Simulation summary

As measured, InN (P63mc) has a band gap of 0.7 eV (wurtzite, 298 K, approximate). When indium nitride (InN) is calculated with HSE, the calculated Eg is 0.73 eV.
In experiments on GaN (wurtzite, P63mc), a = 3.189, c = 5.186 Å (single crystal, 5e+19 carriers per cm³, 298 K, platelets grown at high pressure, high free-electron concentration, X-ray diffraction). We ran GGA-PBE on gallium nitride (GaN) (under +4.5% of biaxial strain in the (0001) plane) and found that its lattice parameter along the a axis is 3.364 Å and its cell length c is 5.145 Å.